Calculated properties

- thermal TiCl4/Si2Cl6/H2 ALD of TiSi2 on C54-TiSi2(131) with Si/Ti termination (a < b < c setting), doses: 10 Pa for 2 s then 100 Pa for 10 s then 100 Pa for 10 s, with 5 s purges: a mean-field microkinetic model on optB88-vdW//rev-vdW-DF2 (worse than guessing on published processes) (remark: this model missed its lab check; some by-products' volatility is assumed; no growth of TiSi2; that may be false, as this functional puts deposition too far uphill) net growth per cycle (GPC) of Si at 100 °C 0.00 atoms/nm², net growth per cycle (GPC) of Ti at 100 °C 0.00 atoms/nm², net growth per cycle (GPC) of Si at 200 °C 0.00 atoms/nm², net growth per cycle (GPC) of Ti at 200 °C 0.00 atoms/nm², net growth per cycle (GPC) of Si at 300 °C 0.00 atoms/nm², net growth per cycle (GPC) of Ti at 300 °C 0.00 atoms/nm²
- interstitial O near the interface of amorphous HfO2 on amorphous In2O3, 3.0 Å into the amorphous HfO2 from interface 2, bonded to 3 Hf + 1 O at charge 0, bonded to 3 Hf at charge -2: r2SCAN (remark: one site in one model; the same calculation in HSE06 missed its lab check) thermodynamic transition level ε(0/-2) relative to the valence band maximum of amorphous In2O3 1.07 eV
- the reaction SiHCl3* → SiHCl2* + Cl* on Ni/Si-terminated NiSi(111) precovered with 0.6 iPr-dad per nm², 1.54 nm² cell, iPr-dad: 1,4-diisopropyl-1,4-diazabutadiene: harmonic transition-state theory on optB88-vdW//rev-vdW-DF2 (remark: the same calculation in rev-vdW-DF2 missed its lab check on clean surfaces' barriers; the path may rise further; only an estimate, as no saddle converged) log10 of the forward rate coefficient in s⁻¹ at 200 °C 8.2, log10 of the forward rate coefficient in s⁻¹ at 300 °C 8.8, log10 of the forward rate coefficient in s⁻¹ at 400 °C 9.3, log₁₀(k_−1/s⁻¹), reverse step, per site with θ = 1 for each reacting adsorbate, T = 300 °C -4.0
- Si3H8* → SiH3SiH2* + SiH3* on Si-terminated TaSi2(10-12) with 7.9 CH3O nm⁻² preadsorbed, supercell area of 1.53 nm²: rev-vdW-DF2 (remark: this method missed its lab check on clean surfaces' barriers; the layer has a lower arrangement that the search missed; the surface itself rearranges; counts from the reactant's rearranged layer; the top may be too high, as its layer is in a higher form than the reactant's; the search may have missed a lower arrangement of the layer; may include a further rebuilding of the surface; getting through the layer probably has a higher barrier; only an estimate, as no saddle converged) saddle-point energy with respect to the gaseous reactant 1.13 eV
- otherwise H-covered Si(001)-2×1, with its top layer of Ge, reaction Ga(C2H5)2* → GaH(C2H5)* + C2H4(g) (β-hydride elimination; the group's β H atom goes to the Ga atom that bore the alkyl) at the two atoms of one dimer (Ge-Ga(C2H5)2 and Ge-H), 2.36 nm² cell: r2SCAN+rVV10 TS bond length of the new H-Ga bond 1.66 Å, TS bond length of the scissile C-H bond 1.70 Å, transition-state Ga-C bond length, shorter of the two bonds broken 2.15 Å, transition-state Ga-C bond length, longer of the two bonds broken 2.29 Å, lower bound on the imaginary frequency of the transition state 710 cm-1
- CoAl (cobalt aluminide) [Pm-3m, no. 221], Br bound to the Co vacancy, 8 Al and 6 Co around the bromine atom: r2SCAN (remark: not checked against measurements; run without spin, though r2SCAN would give the crystal moments; the small cell strains the interstitial, raising its energy) vacancy trapping energy of interstitial bromine neglecting zero-point energy (positive when trapping is favorable) 5.39 eV, interstitial Br–vacancy binding energy including zero-point energy (positive = attractive) 5.41 eV
- amorphous In-Ga oxide (In:Ga = 1:5), O atom (bonded to 3 Ga at 1.88 to 1.95 Å) (the higher in coupling of 2 such), defect-free, quenched sample 8: r2SCAN (remark: such values missed their lab check; a learned potential made the glass) ¹⁷O quadrupole coupling constant (C_Q) 5.70 MHz, asymmetry parameter η of the electric field gradient tensor 0.38
- gas-phase dissociative ionization e⁻ + ScCl2(OSiMe3) → ScCl2 + OSiMe3⁺ (rearranged) + 2 e⁻: PBE0-D3(BJ)//ωB97X-D3(BJ) (remark: not checked against measurements) thermochemical threshold at 0 K 11.80 eV